Simulation summary

Calculations on Cu2CdGeTe3S (Cm) with HSE06 hybrid DFT yield a formation energy of -0.34 eV per atom.

With r2SCAN+rVV10, we obtain for rhombohedral Mg5O6H2 (#166) a magnetic moment of 0.00 μB per atom.

With r2SCAN meta-GGA, we obtain for monoclinic Y2SrF8 (#12) a magnetic moment of 0.00 μB per atom.

In experiments on Rh (Fm-3m), the bulk modulus is 270.4 GPa (298 K, isothermal). With r2SCAN meta-GGA, we obtain for Rh (Fm-3m) a bulk modulus of 284 GPa.